{"compound": "amorphous TiO₂ with 4.1 OH per 100 Å² of surface", "system": "reaction O-H* + Ti(NMe2)4 → O-Ti(NMe2)3* + HNMe2 (Ti(NMe2)4 = tetrakis(dimethylamido)titanium) at a full inhibitor layer of butanethiol (bound by BuSH + OH* → C4H9S* + H2O; 2.7 per nm²), less one molecule per cell,, 1.46 nm² periodic slab, gas held at 10 Pa", "method": "transition-state theory on rev-vdW-DF2//r2SCAN+rVV10", "remark": "not checked against measurements; one patch of a glass that a learned potential made; with estimated vibrations", "log10 of the site-normalised net rate (s⁻¹) at 150 °C, parallel reactions not considered": 4.2, "log10 of the site-normalised net rate (s⁻¹) at 250 °C, parallel reactions not considered": 4.1, "log10 of the site-normalised net rate (s⁻¹) at 350 °C, parallel reactions not considered": 3.4}
{"compound": "bare W(110)", "system": "reaction [C2H5O]* + HfCl4 → Cl* + [C2H5O]HfCl3 at a full inhibitor layer of ethanol (bound by EtOH → C2H5O* + ½ H2; 6.7 per nm²), less one molecule per cell,, 1.48 nm² cell, gas at 10 Pa", "method": "transition-state theory on rev-vdW-DF2//r2SCAN+rVV10", "remark": "not checked against measurements; from a constrained structure, not a true saddle; the reference layer relaxed to a lower form; the separated products may be too high; the top may be a constrained point on the way into the layer; with estimated vibrations", "log10 of the site-normalised net rate (s⁻¹) at 150 °C, parallel reactions not considered": -12.3, "log10 of the site-normalised net rate (s⁻¹) at 250 °C, parallel reactions not considered": -10.1, "log10 of the site-normalised net rate (s⁻¹) at 350 °C, parallel reactions not considered": -8.6}
{"compound": "methyl-terminated amorphous SiO₂ with residual OH (2.8 Si-CH₃ and 1.4 OH per nm²), a model of SiOCH", "system": "reaction O-[C3H9Si]* + Ta(NtBu)(NMe2)3 → O-Ta(NtBu)(NMe2)2* + [C3H9Si]NMe2 (Ta(NtBu)(NMe2)3 = (tert-butylimido)tris(dimethylamido)tantalum) at a full inhibitor layer of (dimethylamino)trimethylsilane (bound by SiMe3(NMe2) + H* → SiC3H9* + C2H7N; 0.7 per nm²), 1.45 nm² periodic slab, gas held at 10 Pa", "method": "transition-state theory on r2SCAN+rVV10", "remark": "not checked against measurements; from a constrained structure, not a true saddle; one patch of a glass that a learned potential made; the slab may have a lower form; with estimated vibrations", "log10 of the site-normalised net rate (s⁻¹) at 150 °C, parallel reactions not considered": -13.6, "log10 of the site-normalised net rate (s⁻¹) at 250 °C, parallel reactions not considered": -11.7, "log10 of the site-normalised net rate (s⁻¹) at 350 °C, parallel reactions not considered": -10.3}
{"compound": "dimerized Si(100)-(2×1) surface saturated with one Cl atom per dimer atom", "system": "reaction Si2H6 → SiH2(SiH3)* + H* (opening one of the surface's Si-Si bonds), 1.18 nm² periodic slab, gas held at 10 Pa", "method": "transition-state theory on rev-vdW-DF2//r2SCAN+rVV10", "remark": "this method missed its lab check on sticking probabilities; a higher saddle may lie on the way; a lower, reacted state exists; the product can fall back, so it assumes a further step that takes 1 s; with estimated vibrations", "log10 of the site-normalised net rate (s⁻¹) at 150 °C, parallel reactions not considered": -21.8, "log10 of the site-normalised net rate (s⁻¹) at 250 °C, parallel reactions not considered": -19.0, "log10 of the site-normalised net rate (s⁻¹) at 350 °C, parallel reactions not considered": -18.0, "log10 of the site-normalised net rate (s⁻¹) at 450 °C, parallel reactions not considered": -17.2}
{"compound": "clean (111) surface of copper", "system": "reaction Ru(dmbd)(CO)3 → Ru(dmbd)(CO)2* + CO* (Ru(dmbd)(CO)3 = tricarbonyl(2,3-dimethylbutadiene)ruthenium) at a full inhibitor layer of acetylacetone (enol) (bound by Hacac → C5H7O2* + ½ H2; 2.7 per nm²), less one molecule per cell,, 1.48 nm² periodic slab, gas held at 10 Pa", "method": "transition-state theory on r2SCAN+rVV10", "remark": "not checked against measurements; from a constrained structure, not a true saddle; the inhibitors move aside, over an unknown barrier; the product can fall back, so it assumes a further step that takes 1 s; with estimated vibrations", "log10 of the site-normalised net rate (s⁻¹) at 150 °C, parallel reactions not considered": -0.5, "log10 of the site-normalised net rate (s⁻¹) at 250 °C, parallel reactions not considered": -3.5, "log10 of the site-normalised net rate (s⁻¹) at 350 °C, parallel reactions not considered": -5.6}
{"compound": "hydroxylated monoclinic ZrO2(-111), with 4.5 bridging OH per nm²", "system": "reaction Mo(CO)6 → Mo(CO)5* + CO, 1.33 nm² cell, gas at 10 Pa", "method": "transition-state theory on optB88-vdW//r2SCAN+rVV10", "remark": "r2SCAN+rVV10 missed its lab check on sticking probabilities", "log10 of the site-normalised net rate (s⁻¹) at 150 °C, parallel reactions not considered": -4.8, "log10 of the site-normalised net rate (s⁻¹) at 250 °C, parallel reactions not considered": -4.0, "log10 of the site-normalised net rate (s⁻¹) at 350 °C, parallel reactions not considered": -3.4, "log10 of the site-normalised net rate (s⁻¹) at 450 °C, parallel reactions not considered": -3.0}
{"compound": "amorphous HfO2 with 6.7 OH per nm²", "system": "reaction O-H* + HfCp(NMe2)3 → O-Hf(C5H5)(NMe2)2* + HNMe2 (HfCp(NMe2)3 = (cyclopentadienyl)tris(dimethylamido)hafnium) at a full inhibitor layer of trimethoxy(propyl)silane (bound by Si(nPr)(OMe)3 + H* → SiC5H13O2* + CH4O; 2.5 per nm²), 1.19 nm² cell, gas at 10 Pa", "method": "transition-state theory on ωB97M-V//r2SCAN+rVV10", "remark": "not checked against measurements; from a constrained structure, not a true saddle; one patch of a glass that a learned potential made; the final products' energy is unknown; with estimated vibrations", "log10 of the site-normalised net rate (s⁻¹) at 150 °C, parallel reactions not considered": -45.8, "log10 of the site-normalised net rate (s⁻¹) at 250 °C, parallel reactions not considered": -38.4, "log10 of the site-normalised net rate (s⁻¹) at 350 °C, parallel reactions not considered": -33.4}
{"compound": "a-Si₃N₄ slab terminated by NH₂ (4.3 nm⁻²) and NH (4.3 nm⁻²)", "system": "reaction [C3H6Cl2Si]H* + RuO4 → [C3H6Cl2Si]ORuO2(OH)* at a full inhibitor layer of trichloro(propyl)silane (bound by Si(nPr)Cl3 + H* → SiC3H7Cl2* + HCl; 2.6 per nm²), less one molecule per cell,, 1.16 nm² periodic slab, gas held at 10 Pa", "method": "transition-state theory on r2SCAN+rVV10", "remark": "not checked against measurements; from a constrained structure, not a true saddle; its edge-sharing tetrahedra may be unusually reactive; one patch of a glass that a learned potential made; the product can fall back, so it assumes a further step that takes 1 s; the slab has a lower form; with estimated vibrations", "log10 of the site-normalised net rate (s⁻¹) at 150 °C, parallel reactions not considered": -2.4, "log10 of the site-normalised net rate (s⁻¹) at 250 °C, parallel reactions not considered": -3.1, "log10 of the site-normalised net rate (s⁻¹) at 350 °C, parallel reactions not considered": -4.7}
{"compound": "clean (110) surface of molybdenum", "system": "reaction Mo(NtBu)2(NMe2)2 → Mo(NtBu)(NMe2)2* + NtBu* (Mo(NtBu)2(NMe2)2 = bis(tert-butylimido)bis(dimethylamido)molybdenum) at a full inhibitor layer of butanethiol (bound by BuSH → C4H9S* + ½ H2; 5.9 per nm²), less one molecule per cell,, 1.54 nm² periodic slab, gas held at 10 Pa", "method": "transition-state theory on r2SCAN+rVV10", "remark": "not checked against measurements; a surface atom is drawn up, over an unknown barrier; from a constrained structure, not a true saddle; its electronic state is in doubt; the final products' energy is unknown; with estimated vibrations", "log10 of the site-normalised net rate (s⁻¹) at 150 °C, parallel reactions not considered": -75.8, "log10 of the site-normalised net rate (s⁻¹) at 250 °C, parallel reactions not considered": -62.5, "log10 of the site-normalised net rate (s⁻¹) at 350 °C, parallel reactions not considered": -53.5}
{"compound": "amorphous Ta2O5 with 4.7 OH per nm²", "system": "reaction MoO2Br2 → MoO2Br* + Br*, 1.27 nm² cell, gas at 10 Pa", "method": "transition-state theory on ωB97M-V//r2SCAN+rVV10", "remark": "r2SCAN+rVV10 missed its lab check on sticking probabilities; a higher saddle may lie on the way; includes a surface proton's move; one patch of a glass that a learned potential made; other bonds change too; the product can fall back, so it assumes a further step that takes 1 s; the saddle may be that of another motion; the slab has a lower form; with estimated vibrations", "log10 of the site-normalised net rate (s⁻¹) at 150 °C, parallel reactions not considered": 4.2, "log10 of the site-normalised net rate (s⁻¹) at 250 °C, parallel reactions not considered": 3.9, "log10 of the site-normalised net rate (s⁻¹) at 350 °C, parallel reactions not considered": 1.3, "log10 of the site-normalised net rate (s⁻¹) at 450 °C, parallel reactions not considered": -0.8}
{"compound": "clean (0001) surface of ruthenium", "system": "reaction RuO4 → RuO3* + O* at a full inhibitor layer of aniline (bound by aniline → C6H6N* + ½ H2; 1.9 per nm²), 1.57 nm² periodic slab, gas held at 10 Pa", "method": "transition-state theory on optB88-vdW//r2SCAN+rVV10", "remark": "not checked against measurements; an upper limit; with estimated vibrations", "log10 of the site-normalised net rate (s⁻¹) at 150 °C, parallel reactions not considered": 4.3, "log10 of the site-normalised net rate (s⁻¹) at 250 °C, parallel reactions not considered": 4.3, "log10 of the site-normalised net rate (s⁻¹) at 350 °C, parallel reactions not considered": 4.2}
{"compound": "amorphous Al₂O₃ with 7.2 OH per 100 Å² of surface", "system": "reaction MeSH → SMe* + H* (by S-H scission; MeSH = methanethiol), 1.11 nm² periodic slab, gas held at 10 Pa", "method": "transition-state theory on r2SCAN+rVV10", "remark": "this method missed its lab check on sticking probabilities; one patch of a glass that a learned potential made; the product can fall back, so it assumes a further step that takes 1 s; the slab has a lower form; with estimated vibrations", "log10 of the site-normalised net rate (s⁻¹) at 150 °C, parallel reactions not considered": -8.7, "log10 of the site-normalised net rate (s⁻¹) at 250 °C, parallel reactions not considered": -9.4, "log10 of the site-normalised net rate (s⁻¹) at 350 °C, parallel reactions not considered": -9.8, "log10 of the site-normalised net rate (s⁻¹) at 450 °C, parallel reactions not considered": -10.1}